First-principles data

PaNi5 (space group F-43m) by r²SCAN -> rms Fermi velocity 1.80 10⁵ m/s, plasma frequency along the a axis 2.37 eV, ωp (E ∥ b) 2.37 eV, unscreened plasma frequency along c 2.37 eV
ScTaAl2 (space group I4/mmm) by r²SCAN -> rms Fermi velocity 4.06 10⁵ m/s, plasma frequency along the a axis 4.12 eV, ωp (E ∥ b) 4.12 eV, unscreened plasma frequency along c 3.86 eV
LaNi2Si2 (space group I4/mmm) by r²SCAN -> rms Fermi velocity 4.49 10⁵ m/s, plasma frequency along the a axis 4.32 eV, ωp (E ∥ b) 4.32 eV, unscreened plasma frequency along c 5.16 eV
ZrTiNi2 (space group Amm2) by r²SCAN -> rms Fermi velocity 3.37 10⁵ m/s, plasma frequency along the a axis 2.96 eV, ωp (E ∥ b) 3.78 eV, unscreened plasma frequency along c 2.99 eV
V2Ru3Ir3 (space group P-6m2) by r²SCAN -> rms Fermi velocity 2.93 10⁵ m/s, plasma frequency along the a axis 3.66 eV, ωp (E ∥ b) 3.66 eV, unscreened plasma frequency along c 4.50 eV
ScNi2 (space group Fd-3m) by r²SCAN -> rms Fermi velocity 3.08 10⁵ m/s, plasma frequency along the a axis 3.40 eV, ωp (E ∥ b) 3.40 eV, unscreened plasma frequency along c 3.40 eV
ThCr2Si2-type SmCo2Si2 by r²SCAN -> rms Fermi velocity 4.61 10⁵ m/s, plasma frequency along the a axis 3.42 eV, ωp (E ∥ b) 3.42 eV, unscreened plasma frequency along c 5.12 eV
ScNiCu2 (space group Pmmn) by r²SCAN -> rms Fermi velocity 5.26 10⁵ m/s, plasma frequency along the a axis 4.71 eV, ωp (E ∥ b) 4.99 eV, unscreened plasma frequency along c 3.81 eV
Ta2NiCuAl2 (space group C2/m) by r²SCAN -> rms Fermi velocity 3.17 10⁵ m/s, plasma frequency along the a axis 3.39 eV, ωp (E ∥ b) 3.44 eV, unscreened plasma frequency along c 3.66 eV
CoCu3Al4 (space group P4/mmm) by r²SCAN -> rms Fermi velocity 8.50 10⁵ m/s, plasma frequency along the a axis 5.90 eV, ωp (E ∥ b) 5.90 eV, unscreened plasma frequency along c 3.06 eV
Lu2Ir3Al9 (space group Cmcm) by r²SCAN -> rms Fermi velocity 4.98 10⁵ m/s, plasma frequency along the a axis 3.98 eV, ωp (E ∥ b) 3.77 eV, unscreened plasma frequency along c 2.38 eV
ScCu2Al (space group Fm-3m) by r²SCAN -> rms Fermi velocity 6.58 10⁵ m/s
RhAl (space group P213) by r²SCAN -> rms Fermi velocity 2.97 10⁵ m/s, plasma frequency along the a axis 1.36 eV, ωp (E ∥ b) 1.36 eV, unscreened plasma frequency along c 1.36 eV
B2 CoAl (space group Pm-3m) by r²SCAN -> rms Fermi velocity 6.69 10⁵ m/s, plasma frequency along the a axis 4.24 eV, ωp (E ∥ b) 4.24 eV, unscreened plasma frequency along c 4.24 eV
Ni7Si (space group Fm-3m) by r²SCAN -> rms Fermi velocity 2.73 10⁵ m/s, plasma frequency along the a axis 4.07 eV, ωp (E ∥ b) 4.07 eV, unscreened plasma frequency along c 4.07 eV
MoAlSi (space group P3212) by r²SCAN -> rms Fermi velocity 2.92 10⁵ m/s, plasma frequency along the a axis 2.43 eV, ωp (E ∥ b) 2.43 eV, unscreened plasma frequency along c 3.84 eV